Calculated properties

PET-OMat-S (machine-learned potential) run on Na2ZrAs2 [#164] finished: ΔHf = -0.60 eV atom⁻¹
DFT (PBEsol) run on WAu3 [#129] finished: ΔHf = 0.19 eV atom⁻¹
HSE06 hybrid DFT run on Pb3GeSe4 [P4/mmm] finished: ΔHf = -0.45 eV atom⁻¹
r2SCAN meta-GGA run on Sr2Ca2Bi2S [#139] finished: ΔHf = -1.50 eV atom⁻¹
HSE06 hybrid DFT run on Be3Zn3S4Te2 [P3m1] (remark: doubtful: it includes the strain energy of another functional's geometry) finished: ΔHf = -0.81 eV atom⁻¹
PET-OMat-S (machine-learned potential) run on Cs2TeCl4Br2 [I4/mmm] finished: ΔHf = -1.43 eV atom⁻¹
DFT-LDA run on BaSr2SiO5 [#69] (remark: doubtful: it includes the strain energy of another functional's geometry) finished: ΔHf = -3.33 eV atom⁻¹
PET-MAD-S 1.6 (machine-learned potential) run on ordered Sn0.125Si0.375Ge0.5 [#156] finished: ΔHf = 0.07 eV atom⁻¹
SevenNet-l3i5 (machine-learned potential) run on Ag2RuBr6 [#225] (remark: not the ground state) finished: ΔHf = -0.18 eV atom⁻¹
DFT (PBEsol) run on LaAuOS [P4/nmm] finished: ΔHf = -1.93 eV atom⁻¹
PET-MAD-S 1.6 (machine-learned potential) run on Mg4S2SeTe [R3m] finished: ΔHf = -1.43 eV atom⁻¹
SevenNet-0 (machine-learned potential) run on Mn2Ga2Ge [#164] finished: ΔHf = -0.15 eV atom⁻¹